Calculated properties

Formula, Symmetry, System, Method, Remark, Energy ħω_pl of the lowest plasma resonance (highest-conductivity or mean polarisation) [eV]
Ni5Ge3, C2/c, "wavelength: 250, thickness: 10", "PBEsol, for the best-conducting or the mean polarisation", above a zero of ε1 at 2.42 eV that is too damped to count, 17.78
Dy3Al4, "P-4m2, #115", -, "r2SCAN, for the best-conducting or the mean polarisation", above a zero of ε1 at 0.90 eV that is too damped to count, 13.33
IrGa2, Cmcm, -, "r2SCAN+rVV10, for the best-conducting or the mean polarisation", above a zero of ε1 at 1.96 eV that is too damped to count, 18.01
La3Nb2N6, "I4/mmm, #139", -, "r2SCAN, for the best-conducting or the mean polarisation", above a zero of ε1 at 1.12 eV that is too damped to count, 12.98
Bi3S4, "R-3m, #166", -, "r2SCAN, for the best-conducting or the mean polarisation", above a zero of ε1 at 1.31 eV that is too damped to count, 17.15
Zr2CN, "R-3m, #166", -, "r2SCAN, for the best-conducting or the mean polarisation", above a zero of ε1 at 2.04 eV that is too damped to count, 15.47
Nb8Fe, Fmmm, -, "r2SCAN+rVV10, for the best-conducting or the mean polarisation", -, 11.63
ScHf4N4, "I4/m, #87", -, "r2SCAN, for the best-conducting or the mean polarisation", above a zero of ε1 at 1.64 eV that is too damped to count, 18.89
YMoC2, "Pnma, #62", -, "r2SCAN, for the best-conducting or the mean polarisation", above a zero of ε1 at 1.06 eV that is too damped to count, 14.82
Hf9Cr4Fe, "P63/mmc, #194", -, "r2SCAN, for the best-conducting or the mean polarisation", above a zero of ε1 at 0.30 eV that is too damped to count, 17.90
ScFeAl, "Amm2, #38", -, "r2SCAN, for the best-conducting or the mean polarisation", above a zero of ε1 at 0.29 eV that is too damped to count, 15.78
Ta2NiB2, "P4/mbm, #127", -, "r2SCAN, for the best-conducting or the mean polarisation", above a zero of ε1 at 1.15 eV that is too damped to count, 22.26
TiCrAs, "P-62m, #189", -, "r2SCAN, for the best-conducting or the mean polarisation", above a zero of ε1 at 0.54 eV that is too damped to count, 20.65
YMn4Ga4Al4, "I4/mmm, #139", -, "r2SCAN, for the best-conducting or the mean polarisation", above a zero of ε1 at 1.83 eV that is too damped to count, 16.08
Ag3Al4, "R-3m, #166", "wavelength: 1064, thickness: 10", "r2SCAN, for the best-conducting or the mean polarisation", -, 11.56
BaPd2In3, "P6/mmm, #191", -, "r2SCAN, for the best-conducting or the mean polarisation", above a zero of ε1 at 3.83 eV that is too damped to count, 10.79
Zr9Cr4Fe, "P63/mmc, #194", -, "r2SCAN, for the best-conducting or the mean polarisation", above a zero of ε1 at 0.89 eV that is too damped to count, 16.65
BaPd2Sn, "Pnma, #62", -, "r2SCAN, for the best-conducting or the mean polarisation", above a zero of ε1 at 1.12 eV that is too damped to count, 10.50
CrB-type LaGa, Cmcm, "wavelength: 633, thickness: 10", "PBEsol, for the best-conducting or the mean polarisation", above a zero of ε1 at 0.25 eV that is too damped to count, 12.08
Pr4AsSe3, I4/mmm, -, "r2SCAN+rVV10, for the best-conducting or the mean polarisation", -, 2.01
Cr3AlC2, "P63/mmc, #194", -, "r2SCAN, for the best-conducting or the mean polarisation", above a zero of ε1 at 1.63 eV that is too damped to count, 12.92
HfTa3C4, "Cmmm, #65", -, "r2SCAN, for the best-conducting or the mean polarisation", above a zero of ε1 at 2.41 eV that is too damped to count, 23.18
Zr3IrN, Cmcm, -, "r2SCAN+rVV10, for the best-conducting or the mean polarisation", above a zero of ε1 at 1.20 eV that is too damped to count, 14.07
YPb2, "Cmcm, #63", -, "r2SCAN, for the best-conducting or the mean polarisation", -, 13.41